orthorhombic FeSiB (space group #63), (151) facet | r2SCAN | surface energy σ: 1.0 J/m^2